Computed values

Crystal	Space group	System	Theory	Remark	Result
Ta<sub>3</sub>Si<sub>5</sub>C<sub>8</sub>	Pm	-	r²SCAN-L	-	D(E) averaged from about 0.4 eV below to about 0.4 eV above E<sub>F</sub> 0.332 states/eV per atom
Sn<sub>2</sub>BiSb<sub>3</sub>Te<sub>8</sub>	R3m	-	HSE06 hybrid DFT	-	calculated largest spacing between adjacent energy levels near the Fermi level 0.578 eV; calculated E<sub>LUMO</sub> − E<sub>HOMO</sub> 0.578 eV
Ca<sub>2</sub>PdZn<sub>4</sub>Si<sub>3</sub>	P-4m2	substitutional Au impurity at the Zn site (Au<sub>Zn</sub>) (site 3 of 3), 1/12 substitution	PET-OMat-S (machine-learned potential)	-	energy of substitution -0.4 eV
Mn<sub>2</sub>CuGe	P4/mmm	neutral Ge vacancy defect (Vac<sub>Ge</sub>), cell size N<sub>atoms</sub> = 32	r²SCAN+rVV10	-	D(E) averaged from about 0.4 eV below to about 0.4 eV above E<sub>F</sub> 0.677 states/eV per atom; spin polarization around the Fermi energy -38.70 %; maximum site-projected spin moment 3.602 Bohr magnetons
NbW<sub>7</sub>	P4/mmm	-	r2SCAN meta-GGA	-	cell parameter a 4.500 Å; unit-cell parameter c 6.366 Å
CsPd<sub>2</sub>F<sub>5</sub>	C2/m	-	r2SCAN meta-GGA	-	cell parameter a 12.80 Å; cell length b 8.013 Å; unit-cell parameter c 6.211 Å
LaPdGa	P-6m2	Hg substituting for Ga, 1 in 12	HSE06 hybrid DFT	-	D(E) averaged from about 0.4 eV below to about 0.4 eV above E<sub>F</sub> 0.602 states/eV per atom
Ga4Al2P3As3	P-4m2	Sn substituting for Ga (site 1 of 2), 1 in 16	DFT (PBEsol)	doubtful	energy of substitution 1.5 eV
ordered Cs<sub>0.75</sub>Rb<sub>0.25</sub>Br	Cmmm	-	HSE06 hybrid DFT	-	calculated largest spacing between adjacent energy levels near the Fermi level 5.381 eV; calculated E<sub>LUMO</sub> − E<sub>HOMO</sub> 5.381 eV
η2-AlCu	-	substitutional Hg impurity at the Al site (Hg<sub>Al</sub>) (next to 5 Al and 6 Cu), 1/15 substitution	r2SCAN meta-GGA	-	D(E) averaged from about 0.4 eV below to about 0.4 eV above E<sub>F</sub> 0.191 states/eV per atom
CdSnZnO<sub>3</sub> (010)	P2<sub>1</sub>/m	8.8 Å thick film	r2SCAN meta-GGA	-	surface energy 0.6 J/m2
Ti<sub>5</sub>Te<sub>4</sub>	I4/m	substitutional Co impurity at the Ti site (Co<sub>Ti</sub>) (7-fold site), 1/15 substitution	DFT (PBEsol)	-	D(E) averaged from about 0.4 eV below to about 0.4 eV above E<sub>F</sub> 0.897 states/eV per atom
ordered PdIn<sub>0.5</sub>Ga<sub>0.5</sub>	P6<sub>3</sub>/mmc	-	rev-vdW-DF2	doubtful: it includes the strain energy of another functional's geometry	formation enthalpy -0.6 eV/atom
Zr<sub>4</sub>FeCo<sub>3</sub>	I4/mmm	-	PBEsol+DMFT	-	largest long-lived d-shell local moment in the paramagnetic state 0.682 Bohr magnetons; largest instantaneous d-shell moment m<sub>inst</sub> 1.787 Bohr magnetons; m*/m<sub>band</sub> 1.904
WRh<sub>3</sub>	P6<sub>3</sub>/mmc	-	vdW-DF3-opt1	-	D(E) averaged from about 0.4 eV below to about 0.4 eV above E<sub>F</sub> 0.719 states/eV per atom
Ir<sub>2</sub>RhAl<sub>8</sub>	-	(001)-oriented slab, about 11 Å thick, orientation given in the ordered crystal's axes, with gallium in place of the outermost aluminum	PBEsol+DMFT	-	largest long-lived d-shell local moment in the paramagnetic state 0.000 Bohr magnetons; largest instantaneous d-shell moment m<sub>inst</sub> 1.158 Bohr magnetons; m*/m<sub>band</sub> 1.015
LuWO<sub>4</sub> (010)	P2/c	5.5 Å thick film	HSE06 hybrid DFT	-	D(E) averaged from about 0.2 eV below to about 0.2 eV above E<sub>F</sub> 0.347 states/eV per atom
GeSi<sub>12</sub>C<sub>3</sub>	Cm	substitutional B impurity at the C site (B<sub>C</sub>) (site 1 of 3), 1/6 substitution	r2SCAN meta-GGA	-	energy of substitution -0.9 eV
La<sub>2</sub>CSe	R-3m	-	PET-OMat-S (machine-learned potential)	-	volume 25 Å³ per atom
Cd4HgS5	Imm2	(010) surface, 10.3 Å film	r2SCAN meta-GGA	-	conduction band minimum below the vacuum level 4.5 eV
Hf2Zr2C3O	R-3m	neutral Hf vacancy, 32-atom cell, from the pure elements	r2SCAN meta-GGA	-	energy of formation 7.0 eV
CaMg<sub>6</sub>Zn<sub>6</sub>	P6/mmm	-	r2SCAN meta-GGA	-	D(E) averaged from about 0.4 eV below to about 0.4 eV above E<sub>F</sub> 0.293 states/eV per atom
ScU<sub>3</sub>Co<sub>6</sub>Ge<sub>2</sub>	P3m1	-	WC	doubtful: it includes the strain energy of another functional's geometry	enthalpy of mixing ΔH<sub>mix</sub> from the P63/mmc end members U<sub>2</sub>Co<sub>3</sub>Ge and Sc<sub>2</sub>Co<sub>3</sub>Ge 23.90 meV atom⁻¹
WPt<sub>4</sub>	C2/m	substitutional Ni impurity at the Pt site (Ni<sub>Pt</sub>), 1/24 substitution	DFT (PBEsol)	-	D(E) averaged from about 0.4 eV below to about 0.4 eV above E<sub>F</sub> 0.846 states/eV per atom